Simulation summary

gallium arsenide in No. 216, Sb_As at the As core of the perfect 60° dislocation, Burgers vector 1/2⟨110⟩, line along ⟨110⟩, glide plane (111), core structure: glide set, with a 5/7 ring and a single period, one defect per 16.0 Å of line | r2SCAN | distance between antimony and its closest atom in the bulk, charge 0: 2.59 angstrom | net charge on the antimony atom from Löwdin population analysis, for the bulk defect with total charge 0: 0.22 e | relaxation volume in the bulk, charge state 0: 11.3 Å3